Computed values

We ran r2SCAN+rVV10 on Y3Cu4Zn2 in No. 12 and found that its calculated band gap is 0.00 eV.
When Ca4LaY3Ir4Zn4 in No. 5 is calculated with GGA-PBEsol, the volume is 22.5 Å³ per atom.
When the (100) surface of CeOsSi3 in I4mm (10.4 Å film) is calculated with mBEEF (remark: doubtful: it includes the strain energy of another functional's geometry), the surface energy is 1.54 J/m².
We ran SevenNet-0 (machine-learned potential) on SrNa2Se2 in P-3m1 and found that its volume is 28.3 Å³ per atom.
When the (001) surface of Mg2Si in Pnma (8.0 Å film) is calculated with HSE, the density of states within about 0.2 eV of the Fermi level is 0.109 states/eV per atom.
We ran GGA-PBEsol on MgRuNiAl in F-43m and found that its lowest optical phonon at the zone centre (negative if imaginary) is 196.3 cm⁻¹.
We ran GGA-PBEsol on the (110) face of NiCuZnAl in No. 99 (thickness t = 4.1 Å) and found that its surface energy is 1.58 J/m².
We ran HSE on SrCaCuSb in No. 119 and found that its volume is 28.3 Å³ per atom.
We ran r²SCAN on a film, in (110) orientation, of MnAu8Cu2 (about 8 Å thick, orientation given in the ordered crystal's axes, with palladium in place of the outermost gold) (remark: doubtful) and found that its spin polarisation near the Fermi level is -7.07 %.
We ran SCAN+rVV10 on the (11-20) surface of V6Mo in R-3 (16.7 Å film) (remark: doubtful: it includes the strain energy of another functional's geometry) and found that its surface energy is 3.29 J/m².
We ran LDA on F_O (2-fold site) in BiO2 in No. 52 (1 out of 32) and found that its calculated widest gap near the Fermi level is 0.863 eV and its calculated gap between filled and empty levels is 0.000 eV. As measured, undoped BiO2 (monoclinic, C2/c) has an optical gap of 2.0 eV (powder, UV-Vis diffuse reflectance).
When Sr2Ir2InSi in No. 99 is calculated with rev-vdW-DF2, the density of states within about 0.4 eV of the Fermi level is 0.472 states/eV per atom.